Computed values

With r2SCAN+rVV10, we obtain for the reaction HfCl3* + F* + SiCl4(g) → HfCl4* + SiFCl3(g) at a top Hf atom (originally bonded to 6 F; already out on the surface, 6.3 Å from its lattice site) on fluorinated (-111) facet of m-HfO2 carrying 18.3 F per square nanometre (rebuilt surface, 1.31 nm² simulation cell) (remark: not checked against measurements; a state may be metastable; includes a rearrangement of the surface; the surface has many rebuilt forms, and lower ones may exist; the surface is metastable, as it has a lower form) a reaction energy of the ligand's uptake of -0.07 eV.
Calculations on the reaction InCl3* + CO(g) → InCl3(CO)* at a top In atom (originally bonded to 5 O) on bare bixbyite-type In2O3(111) (1.78 nm^2 surface supercell) with rev-vdW-DF2//r2SCAN+rVV10 (remark: not checked against measurements; a state may be metastable; the last uptake includes an O atom's return to its site) yield a reaction energy of the ligand's uptake of -0.04 eV.